Calculated properties

According to PBEsol, Ba4LiAg3Cu4As8 (I-42m) has a volume of 20.5 Å3/atom.